* Ta-Ir compound TaIr5 [No. 65]: DFT (LDA) electronic DOS in a window of about ±0.4 eV centered on the Fermi energy 0.699 states/eV per atom
* UPTe [No. 139], Se-for-P substitution, substituted fraction x = 1/10: DFT (LDA) electronic DOS in a window of about ±0.4 eV centered on the Fermi energy 2.125 states/eV per atom, spin polarization around the Fermi energy 61.67 %, net spin magnetisation per cell 15.28 μ_B, maximum local spin moment 1.387 μ_B
* NbW7 [P4/mmm]: TM electronic DOS in a window of about ±0.4 eV centered on the Fermi energy 0.399 states/eV per atom
* Ti2Sn2SSe7 [No. 156]: rVV10 electronic DOS in a window of about ±0.4 eV centered on the Fermi energy 0.376 states/eV per atom
* Mn-Co-Sn compound MnCoSn4 [No. 12], Fe-for-Co substitution, substituted fraction x = 1/4: vdW-DF2 (remark: doubtful) electronic DOS in a window of about ±0.4 eV centered on the Fermi energy 0.548 states/eV per atom, spin polarization around the Fermi energy 0.67 %, net spin magnetisation per cell 0.303 μ_B, maximum local spin moment 3.643 μ_B
* ruthenium nickel indium silicide RuNi3InSi7 [No. 38], intermediate pair: optPBE-vdW electronic DOS in a window of about ±0.4 eV centered on the Fermi energy 0.288 states/eV per atom
* hexagonal tungsten mononitride [No. 187]: HSE12s electronic DOS in a window of about ±0.4 eV centered on the Fermi energy 0.431 states/eV per atom
* CaZn2Al2 [Cmme]: DFT-r2SCAN electronic DOS in a window of about ±0.4 eV centered on the Fermi energy 0.323 states/eV per atom
* Ta2BSe2, S substituting for Se in a sheet, 1 in 14: DFT-HSE06 electronic DOS in a window of about ±0.4 eV centered on the Fermi energy 0.262 states/eV per atom
* Mg-La-Ag compound Mg2LaAg [No. 216], Au-for-Mg substitution (next to 4 Ag and 4 Mg), substituted fraction x = 1/16: DFT-PBEsol electronic DOS in a window of about ±0.4 eV centered on the Fermi energy 0.591 states/eV per atom
* Sr2Pd3InSn4 [P-4m2], neutral In interstitial, 30-atom cell: r²SCAN+D3(BJ) electronic DOS in a window of about ±0.4 eV centered on the Fermi energy 0.339 states/eV per atom
* MnFeAl12 [Amm2]: rev-vdW-DF2 electronic DOS in a window of about ±0.4 eV centered on the Fermi energy 0.304 states/eV per atom
* Sc-Au-In compound ScAuIn [No. 189]: DFT-HSE06 electronic DOS in a window of about ±0.4 eV centered on the Fermi energy 0.255 states/eV per atom
* barium palladium aluminum boride Ba2Pd6AlB [No. 12], neutral antisite Al on the Pd sublattice, 30-site supercell: DFT-r2SCAN electronic DOS in a window of about ±0.4 eV centered on the Fermi energy 0.400 states/eV per atom
* FeRh2S4 [I41/amd]: DFT-PBEsol electronic DOS in a window of about ±0.4 eV centered on the Fermi energy 0.564 states/eV per atom
* barium cobalt oxide BaCo2O3 [No. 10]: DFT (LDA) electronic DOS in a window of about ±0.4 eV centered on the Fermi energy 0.895 states/eV per atom, spin polarization around the Fermi energy -64.59 %, maximum local spin moment 1.424 μ_B
* lanthanum gold gallium germanide La2Au4GaGe3 [No. 115]: DFT-PBEsol electronic DOS in a window of about ±0.4 eV centered on the Fermi energy 0.364 states/eV per atom
* iron gallium silicide Fe6GaSi [No. 123], Os-for-Fe substitution (site 2 of 3), doped with 4.17% osmium: DFT-r2SCAN electronic DOS in a window of about ±0.4 eV centered on the Fermi energy 0.725 states/eV per atom, spin polarization around the Fermi energy -40.85 %, net spin magnetisation per cell 52.43 μ_B, maximum local spin moment 2.616 μ_B
* platinum germanide Pt3Ge2 [No. 63], Sc-for-Pt substitution (10-fold site), substituted fraction x = 1/18: DFT-HSE06 electronic DOS in a window of about ±0.4 eV centered on the Fermi energy 0.272 states/eV per atom
* Ni-In compound Ni3In [No. 194], Si-for-In substitution, substituted fraction x = 1/6: HSE12 electronic DOS in a window of about ±0.4 eV centered on the Fermi energy 0.231 states/eV per atom, spin polarization around the Fermi energy -8.12 %, maximum local spin moment 0.832 μ_B
* HfCoSi [Pnma]: DFT (LDA) electronic DOS in a window of about ±0.4 eV centered on the Fermi energy 0.693 states/eV per atom
* platinum palladium magnesium germanide PtPd4MgGe [No. 123]: DFT (LDA) electronic DOS in a window of about ±0.4 eV centered on the Fermi energy 0.690 states/eV per atom
* nickel zinc arsenide NiZnAs [No. 216]: DFT-r2SCAN electronic DOS in a window of about ±0.4 eV centered on the Fermi energy 0.425 states/eV per atom
* Ta2W2S3Se5 [Pm], neutral Ta vacancy (site 1 of 2), 24-atom cell: HSE06+D3(BJ) electronic DOS in a window of about ±0.4 eV centered on the Fermi energy 0.203 states/eV per atom
* La-Pd-Zn-Hg compound La2Pd4ZnHg3 [No. 21]: BEEF-vdW electronic DOS in a window of about ±0.4 eV centered on the Fermi energy 0.565 states/eV per atom, mixing energy relative to LaPd2Zn2 and LaPd2Hg2 in the I4/mmm structure 2.207 meV/atom
* W-Ir compound WIr3 [No. 221], Mo-for-W substitution, substituted fraction x = 1/8: vdW-DF3-opt2 electronic DOS in a window of about ±0.4 eV centered on the Fermi energy 0.798 states/eV per atom
* NbW3S5Te3 [P3m1], P substituting for S (site 3 of 5), 1 in 15: HISS (remark: doubtful) electronic DOS in a window of about ±0.4 eV centered on the Fermi energy 0.281 states/eV per atom
* Pd-Ag-Cu-Sn compound PdAgCu4Sn2 [No. 6], neutral antisite Sn on the Cu sublattice (site 1 of 4), 32-site supercell: optPBE-vdW electronic DOS in a window of about ±0.4 eV centered on the Fermi energy 0.281 states/eV per atom
* hafnium titanium nitride HfTiN2 [No. 164]: DFT-r2SCAN electronic DOS in a window of about ±0.4 eV centered on the Fermi energy 0.352 states/eV per atom
* calcium copper silicide CaCu4Si3 [No. 123], neutral Ca vacancy defect, 32-site supercell: DFT (LDA) electronic DOS in a window of about ±0.4 eV centered on the Fermi energy 0.393 states/eV per atom
* barium calcium tantalum oxide BaCaTa2O6 [No. 123], neutral O vacancy defect (6-fold site), 30-site supercell: DFT-PBEsol electronic DOS in a window of about ±0.4 eV centered on the Fermi energy 0.244 states/eV per atom
* tantalum niobium oxide Ta2NbO6 [No. 136], neutral Nb vacancy defect, 36-site supercell: DFT-r2SCAN electronic DOS in a window of about ±0.4 eV centered on the Fermi energy 0.176 states/eV per atom